Computed values

## Hf3 Ni2 Si4 (C2/m, No. 12)
r2SCAN meta-GGA results
Im ε_inter at ħω = 0.5 eV: 59
Im ε_inter at ħω = 0.75 eV: 43
Im ε_inter at ħω = 1 eV: 33
Im ε_inter at ħω = 1.25 eV: 26
Im ε_inter at ħω = 1.5 eV: 25
Im ε_inter at ħω = 2 eV: 21

## Co3FeO8 (Cc)
r2SCAN+U results
average QTAIM atomic volume of Co: 6.6 Å³
average QTAIM atomic volume of Fe: 7.2 Å³
average QTAIM atomic volume of O: 11.3 Å³

## Cl6 Fe1 Hf1 (C2/c, No. 15)
r2SCAN+U+rVV10 results
electron effective mass m*: 7.60 m0

## Cs2VBr2Cl4 (I4/mmm)
HSE06 hybrid DFT results
calculated band gap: 1.96 eV

## LaRhHg (Cmcm)
r2SCAN meta-GGA results
5d-projected electron count per La site in the occupied bands: 2.2
normalized first moment of the occupied La 5d projected density of states about EF: -2.41 eV
4f-projected electron count per La site in the occupied bands: 0.2
normalized first moment of the occupied La 4f projected density of states about EF: -1.78 eV
4d-projected electron count per Rh site in the occupied bands: 8.4
normalized first moment of the occupied Rh 4d projected density of states about EF: -2.24 eV

## As2 Sb1 Y3 (Immm, No. 71)
r2SCAN+rVV10 results
calculated band gap: 0.00 eV

## Mn3Ru (Cmcm)
r2SCAN meta-GGA results
bulk modulus K: 126 GPa

## O5 Sb5 Tb9 (P4/n, No. 85)
r2SCAN meta-GGA results
spectral width of the hyperbolic regime: 0.35 eV
absorptive part ε2 of the interband dielectric function averaged from 800 to 2500 nm: 2.8

## Ce1 Cs1 I6 Na2 (R3, No. 146)
r2SCAN+U results
Ce spin moment magnitude (with SOC): 1.02 μB
net μ_spin (SOC): 0.99 μB per formula unit

## Cu1 Ir1 Pt2 (Cmmm, No. 65)
r2SCAN meta-GGA results
Ir 5d contribution to N(EF) in states per eV per Ir atom: 1.07
Pt 5d contribution to N(EF) in states per eV per Pt atom: 0.59
Cu 3d contribution to N(EF) in states per eV per Cu atom: 0.24

## Ag4 F9 Zn2 (C2/c, No. 15)
r2SCAN meta-GGA results
D(EF): 0.50 per eV per atom

## Ag1 Cl4 Hg1 Na1 (Imma, No. 74)
r2SCAN+rVV10 shifted to the HSE06 gap results
refractive index n (λ → ∞): 1.98
high-frequency dielectric constant: 3.92
optical constant n at 589 nm: 2.07
zero-frequency electronic birefringence Δn(0): 0.183
Δn at 589 nm: 0.229
direct absorption edge (α = 1 μm⁻¹): 2.74 eV

## bloedite (Na2Mg(SO4)2·4H2O)
r2SCAN meta-GGA results
elastic constant C44: 23.4 GPa
elastic constant C55: 21.7 GPa
elastic constant C66: 30.7 GPa
elastic constant C15: -1.4 GPa
elastic constant C25: -2.2 GPa
elastic constant C35: 2.6 GPa

## FeCo2Ni (I-4m2)
r2SCAN meta-GGA results
magnetic moment: 1.75 μB per atom

## Cs2NaCeF6 elpasolite
r2SCAN+U results
5p-projected electron count per Cs site in the occupied bands: 5.9
occupied Cs 5p band centre relative to the VBM: -9.17 eV
5d-projected electron count per Ce site in the occupied bands: 1.0
occupied Ce 5d band centre relative to the VBM: -6.01 eV
4f-projected electron count per Ce site in the occupied bands: 1.2
occupied Ce 4f band centre relative to the VBM: -0.54 eV

## Ga1 N2 Y3 (P63/mmc, No. 194)
r2SCAN meta-GGA results
D(EF): 0.33 per eV per atom